Calculated properties

At the PBE0-D3(BJ)/SMD//B3LYP-D4 with no outer waters level, the aqueous conversion of [Nb(C6H6O7)(OH)3] (distorted octahedral, singlet, ligand bound by 1 alcohol O and 2 carboxyl O, protonated at carboxyl O ×2) to [Nb(C6H6O7)(OH)3(H2O)] (octahedral, singlet, ligand bound by 1 alcohol O and 1 carboxyl O, protonated at carboxyl O ×2) (balanced by liquid water; ligand, in any protonation state: citrate) (remark: not checked against measurements) shows a ΔG⦵ at 25 °C of 12.5 kJ mol⁻¹. According to PBE0-D3(BJ)/SMD//B3LYP-D4 with no outer waters, the aqueous conversion of [Cd(C2O4)(H2O)4] (octahedral, singlet, ligand bound by 2 carboxyl O) to [Cd(C2O4)(H2O)3] (trigonal bipyramidal, singlet, ligand bound by 2 carboxyl O) (balanced by liquid water; ligand, in any protonation state: oxalate) (remark: not checked against measurements) has a ΔG⦵ at 25 °C of 2.6 kJ mol⁻¹. According to PBE0-D3(BJ)/SMD//B3LYP-D4 with no outer waters, the aqueous conversion of [Ni(C4H5NO4)(H2O)3] (octahedral, triplet, ligand bound by 1 amine N and 2 carboxyl O) to [Ni(C4H5NO4)(H2O)4] (octahedral, triplet, ligand bound by 1 amine N and 1 carboxyl O) (balanced by liquid water; ligand, in any protonation state: L-aspartate) (remark: not checked against measurements) has a ΔG⦵ at 25 °C of 22.4 kJ mol⁻¹. At the PBE0-D3(BJ)/SMD//B3LYP-D4 with no outer waters level, the aqueous conversion of [Ti(HPO4)(OH)3(H2O)2]⁻ (distorted octahedral, singlet, ligand bound by 1 phosphoryl O, protonated at phosphoryl O) to [Ti(HPO4)(OH)3]⁻ (trigonal bipyramidal, singlet, ligand bound by 2 phosphoryl O, protonated at phosphoryl O) (balanced by liquid water; ligand, in any protonation state: phosphate) (remark: not checked against measurements) shows a ΔG⦵ at 25 °C of -15.2 kJ mol⁻¹. According to ωB97M-V/SMD//B3LYP-D4 with no outer waters, the aqueous conversion of [CoCl3(OH)(H2O)2]⁻ (octahedral, singlet) to [CoCl3(OH)]⁻ (tetrahedral, quintet) (water in the balanced reaction taken as liquid) (remark: not checked against measurements; a closed shell was kept, though an open one is lower) has a ΔG⦵ at 25 °C of -37.3 kJ mol⁻¹. At the ωB97M-V/SMD//B3LYP-D4 with no outer waters level, the aqueous conversion of [Zn(C6H6O7)(H2O)3] (octahedral, singlet, ligand bound by 1 alcohol OH and 2 carboxyl O, protonated at carboxyl O and coordinated alcohol O) to [Zn(C6H6O7)(H2O)5] (octahedral, singlet, ligand bound by 1 carboxyl O, protonated at alcohol O and carboxyl O) (balanced by liquid water; ligand, in any protonation state: citrate) (remark: not checked against measurements) shows a ΔG⦵ at 25 °C of 11.7 kJ mol⁻¹. At the ωB97M-V/SMD//B3LYP-D4 with no outer waters level, the aqueous conversion of [Bi(C3H4N2)(OH)(H2O)5]²⁺ (distorted pentagonal bipyramidal, singlet, ligand bound by 1 ring N, protonated at ring N) to [Bi(C3H4N2)(OH)(H2O)3]²⁺ (square pyramidal, singlet, ligand bound by 1 ring N, protonated at ring N) (balanced by liquid water; ligand, in any protonation state: imidazole) (remark: not checked against measurements) shows a ΔG⦵ at 25 °C of -12.8 kJ mol⁻¹. At the PBE0-D3(BJ)/SMD//B3LYP-D4 with no outer waters level, the aqueous conversion of [Hf(HPO4)(OH)2(H2O)3] (pentagonal bipyramidal, singlet, ligand bound by 2 phosphoryl O, protonated at phosphoryl O) to [Hf(H2PO4)(OH)3(H2O)2] (octahedral, singlet, ligand bound by 1 phosphoryl O, protonated at phosphoryl O ×2) (balanced by liquid water; ligand, in any protonation state: phosphate) (remark: not checked against measurements) shows a ΔG⦵ at 25 °C of -6.6 kJ mol⁻¹. At the r²SCAN-D4/SMD//B3LYP-D4 with no outer waters level, the aqueous conversion of [In(C3H11N2)(OH)(H2O)4]³⁺ (octahedral, singlet, ligand bound by 1 amine N, protonated at amine N) to [In(C3H10N2)(H2O)4]³⁺ (octahedral, singlet, ligand bound by 2 amine N) (balanced by liquid water; ligand, in any protonation state: 1,3-diaminopropane) (remark: not checked against measurements) shows a ΔG⦵ at 25 °C of -5.8 kJ mol⁻¹. At the r²SCAN-D4/SMD//B3LYP-D4 with no outer waters level, the aqueous conversion of [Cu(C3H2O4)(OH)]²⁻ (T-shaped, singlet, ligand bound by 2 carboxyl O) to [Cu(C3H2O4)(OH)]²⁻ (linear, singlet, ligand bound by 1 carboxyl O) (ligand, in any protonation state: malonate) (remark: not checked against measurements) shows a ΔG⦵ at 25 °C of -7.9 kJ mol⁻¹. According to PBE0-D3(BJ)/SMD//B3LYP-D4 with no outer waters, the aqueous conversion of [In(C2H4N4)(OH)(H2O)4]²⁺ (octahedral, singlet, ligand bound by 1 ring N, protonated at ring N) to [In(C2H4N4)(OH)(H2O)5]²⁺ (pentagonal bipyramidal, singlet, ligand bound by 1 ring N, protonated at ring N) (balanced by liquid water; ligand, in any protonation state: 3-amino-1,2,4-triazole) (remark: not checked against measurements) has a ΔG⦵ at 25 °C of 31.5 kJ mol⁻¹. At the r²SCAN-D4/SMD//B3LYP-D4 with no outer waters level, the aqueous conversion of [Fe(NO2)(H2O)5]²⁺ (pentagonal bipyramidal, sextet, ligand bound by 2 O) to [Fe(NO2)(H2O)5]²⁺ (octahedral, sextet, ligand bound by 1 N) (ligand, in any protonation state: nitrite) (remark: not checked against measurements) shows a ΔG⦵ at 25 °C of 10.9 kJ mol⁻¹. At the r²SCAN-D4/SMD//B3LYP-D4 with no outer waters level, the aqueous conversion of [WO3(H3SiO4)]⁻ (tetrahedral, singlet, ligand bound by 1 O, protonated at O ×3) to [WO2(H3SiO4)(OH)2]⁻ (square pyramidal, singlet, ligand bound by 1 O, protonated at O ×3) (balanced by liquid water; ligand, in any protonation state: silicate) (remark: not checked against measurements) shows a ΔG⦵ at 25 °C of 7.2 kJ mol⁻¹. At the ωB97M-V/SMD//B3LYP-D4 with 12 explicit outer waters and a learned potential's vibrations level, the aqueous conversion of [In(CH2N5)(CH3N5)(OH)(H2O)3]⁺ (octahedral, singlet, ligand bound by 2 ring N, protonated at ring N) to [In(CH2N5)(CH3N5)(OH)(H2O)4]⁺ (capped trigonal prismatic, singlet, ligand bound by 2 ring N, protonated at ring N) (balanced by liquid water; ligand, in any protonation state: 5-aminotetrazolate) (remark: not checked against measurements; unsure by about 10 kJ/mol) shows a ΔG⦵ at 25 °C of 34.0 kJ mol⁻¹. At the ωB97M-V/SMD//B3LYP-D4 with no outer waters level, the aqueous conversion of [Hf(C2H5NO2)(OH)2(H2O)3]²⁺ (distorted pentagonal bipyramidal, singlet, ligand bound by 2 carboxyl O, protonated at amine N) to [Hf(C2H5NO2)(OH)2(H2O)5]²⁺ (dodecahedral, singlet, ligand bound by 1 carboxyl O, protonated at amine N) (balanced by liquid water; ligand, in any protonation state: glycinate) (remark: not checked against measurements) shows a ΔG⦵ at 25 °C of 25.9 kJ mol⁻¹. At the LC-ωPBE-D3(BJ)/SMD//B3LYP-D4 with no outer waters level, the aqueous conversion of [Ni(C3H2O4)2(H2O)2]²⁻ (octahedral, triplet, ligand bound by 4 carboxyl O) to [Ni(C3H2O4)2]²⁻ (square planar, singlet, ligand bound by 4 carboxyl O) (balanced by liquid water; ligand, in any protonation state: malonate) (remark: not checked against measurements) shows a ΔG⦵ at 25 °C of 38.9 kJ mol⁻¹. According to LC-ωPBE-D3(BJ)/SMD//B3LYP-D4 with no outer waters, the aqueous conversion of [Ge(C4H3O6)(OH)3]²⁻ (trigonal bipyramidal, singlet, ligand bound by 1 alcohol O and 1 carboxyl O, protonated at alcohol O) to [Ge(C4H3O6)(OH)3(H2O)]²⁻ (octahedral, singlet, ligand bound by 1 alcohol O and 1 carboxyl O, protonated at alcohol O) (balanced by liquid water; ligand, in any protonation state: L-tartrate) (remark: not checked against measurements) has a ΔG⦵ at 25 °C of 36.8 kJ mol⁻¹. At the r²SCAN-D4/SMD//B3LYP-D4 with no outer waters level, the aqueous conversion of [Sr(C2H6O7P2)(H2O)5] (square antiprismatic, singlet, ligand bound by 1 alcohol OH and 2 phosphoryl O, protonated at coordinated alcohol O and phosphoryl O ×2) to [Sr(C2H6O7P2)(H2O)7] (capped square antiprismatic, singlet, ligand bound by 1 alcohol OH and 1 phosphoryl OH, protonated at coordinated alcohol O, coordinated phosphoryl O and phosphoryl O) (balanced by liquid water; ligand, in any protonation state: 1-hydroxyethane-1,1-diphosphonate) (remark: not checked against measurements) shows a ΔG⦵ at 25 °C of 12.5 kJ mol⁻¹. At the r²SCAN-D4/SMD//B3LYP-D4 with no outer waters level, the aqueous conversion of [In(CHN4)(H2O)5]²⁺ (octahedral, singlet, ligand bound by 1 ring N) to [In(CH2N4)(OH)(H2O)4]²⁺ (octahedral, singlet, ligand bound by 1 ring N, protonated at ring N) (balanced by liquid water; ligand, in any protonation state: tetrazolate) (remark: not checked against measurements) shows a ΔG⦵ at 25 °C of 5.8 kJ mol⁻¹. At the LC-ωPBE-D3(BJ)/SMD//B3LYP-D4 with no outer waters level, the aqueous conversion of [Mn(C3H4N2)(OH)(H2O)4]⁺ (distorted octahedral, sextet, ligand bound by 1 ring N, protonated at ring N) to [Mn(C3H3N2)(H2O)5]⁺ (octahedral, sextet, ligand bound by 1 ring N) (balanced by liquid water; ligand, in any protonation state: imidazole) (remark: not checked against measurements) shows a ΔG⦵ at 25 °C of 2.3 kJ mol⁻¹. At the r²SCAN-D4/SMD//B3LYP-D4 with no outer waters level, the aqueous conversion of [Fe(C5H7O2)(OH)(H2O)3]⁺ (octahedral, sextet, ligand bound by 2 carbonyl O) to [Fe(C5H7O2)(OH)(H2O)2]⁺ (trigonal bipyramidal, sextet, ligand bound by 2 carbonyl O) (balanced by liquid water; ligand, in any protonation state: acetylacetonate) (remark: not checked against measurements) shows a ΔG⦵ at 25 °C of 8.9 kJ mol⁻¹. At the ωB97M-V/SMD//B3LYP-D4 with 12 explicit outer waters and a learned potential's vibrations level, the aqueous conversion of [TaO(C6H4O2)(OH)2(H2O)]⁻ (octahedral, singlet, ligand bound by 2 phenolic O) to [Ta(C6H4O2)(OH)4]⁻ (octahedral, singlet, ligand bound by 2 phenolic O) (balanced by liquid water; ligand, in any protonation state: catecholate) (remark: not checked against measurements; unsure by about 10 kJ/mol) shows a ΔG⦵ at 25 °C of 5.0 kJ mol⁻¹. According to r²SCAN-D4/SMD//B3LYP-D4 with no outer waters, the aqueous conversion of [Mn(C4H4O6)(H2O)3] (octahedral, sextet, ligand bound by 1 alcohol OH and 2 carboxyl O, protonated at alcohol O and coordinated alcohol O) to [Mn(C4H4O6)(H2O)4] (octahedral, sextet, ligand bound by 2 carboxyl O, protonated at alcohol O ×2) (balanced by liquid water; ligand, in any protonation state: L-tartrate) (remark: not checked against measurements) has a ΔG⦵ at 25 °C of 0.6 kJ mol⁻¹. At the PBE0-D3(BJ)/SMD//B3LYP-D4 with no outer waters level, the aqueous conversion of [Co(HO2)(H2O)5]⁺ (octahedral, quartet, ligand bound by 1 O, protonated at O) to [Co(HO2)(H2O)4]⁺ (trigonal bipyramidal, quartet, ligand bound by 1 O, protonated at O) (balanced by liquid water; ligand, in any protonation state: peroxide) (remark: not checked against measurements) shows a ΔG⦵ at 25 °C of 4.7 kJ mol⁻¹.